Simulation summary

Within DFT (PBEsol), Zn2SnSiAs4 in I-42m (-1.6% biaxial strain in the (001) plane) is found to have a lowest optical phonon at the zone centre (negative if imaginary) of 61.99 cm⁻¹.
Within DFT (PBEsol), CrAu2 in P63/mmc, No. 194 (remark: not the ground state) is found to have a lowest optical phonon at the zone centre (negative if imaginary) of 38.49 cm⁻¹.
Within DFT (PBEsol), Ca2PSb2 in Immm is found to have a lowest optical phonon at the zone centre (negative if imaginary) of 70.54 cm⁻¹.
InMoO4F in C2/m, No. 12 (+3% uniaxial strain along [001], other dimensions held) was studied in DFT (PBEsol), where its lowest optical phonon at the zone centre (negative if imaginary) equals 33.65 cm⁻¹, its mean electronic relative permittivity equals 2.978 and its long-wavelength refractive index (mean over directions) equals 1.726.
Ga7Sb5As2 in R3m (at 1 GPa) was studied in r2SCAN meta-GGA, where its lowest optical phonon at the zone centre (negative if imaginary) equals 29.12 cm⁻¹.
MnCo5 in P-62m, No. 189 was studied in DFT (PBEsol) (remark: doubtful), where its lowest optical phonon at the zone centre (negative if imaginary) equals 199.0 cm⁻¹.
Within HSE06 hybrid DFT, Y2PtAu in P4/mmm, No. 123 is found to have a lowest optical phonon at the zone centre (negative if imaginary) of 59.61 cm⁻¹.
Within HSE06 hybrid DFT, YNbO4 in P2/c, No. 13 is found to have a lowest optical phonon at the zone centre (negative if imaginary) of 137.2 cm⁻¹.
fluorite-type PtAl2 in Fm-3m, No. 225 (-2.4% uniaxial strain along [001]) was studied in MEAM (force field), where its lowest optical phonon at the zone centre (negative if imaginary) equals 332.6 cm⁻¹.
CdZn2O3 in P63mc was studied in DFT (PBEsol), where its lowest optical phonon at the zone centre (negative if imaginary) equals 28.13 cm⁻¹.
Al6PAs5 in P-4m2 (at 4 GPa) was studied in r2SCAN meta-GGA, where its lowest optical phonon at the zone centre (negative if imaginary) equals 68.70 cm⁻¹, its mean lattice thermal conductivity at 300 K equals 60.90 W/(m K), its lattice thermal conductivity across the c axis at 300 K equals 67.42 W/(m K), its lattice thermal conductivity along the c axis at 300 K equals 47.85 W/(m K) and its mean lattice thermal conductivity at 300 K with a single isotope of each element equals 60.90 W/(m K).
Ge8S3Se4Te in R3m, No. 160 was studied in DFT (PBEsol) (remark: doubtful: it relaxed to a cell whose proportions differ from the given one's by over 8%), where its lowest optical phonon at the zone centre (negative if imaginary) equals 30.58 cm⁻¹, its mean lattice thermal conductivity at 300 K equals 1.348 W/(m K), its lattice thermal conductivity across the c axis at 300 K equals 1.492 W/(m K), its lattice thermal conductivity along the c axis at 300 K equals 1.061 W/(m K) and its mean lattice thermal conductivity at 300 K with a single isotope of each element equals 1.355 W/(m K).